Computed values

- Al on Hf's site near the interface of monoclinic HfO2(001) on amorphous SiO2, 0.6 Å into the monoclinic HfO2 from interface 2, at a site bonded to 7 O: HISS (remark: one site in one model; shallow levels aren't counted) lowest-energy charge state with the Fermi level at the valence-band maximum of monoclinic HfO2 1 e, defect charge state favoured when the Fermi level sits at the conduction-band minimum of m-HfO2 -1 e